Bi₂HgSn in No. 59
functional: revTPSS
density of states within about 0.2 eV of the Fermi level: 0.493 states/eV per atom